With DFT-r2SCAN, we obtain for LaTaO₄ (lanthanum tantalate) (space group P4̄m2) an average electron effective mass of 0.85 m₀.
With LDA+U, we obtain for La2BiAlO6 (space group P4/mmm) a computed band gap of 0.00 eV.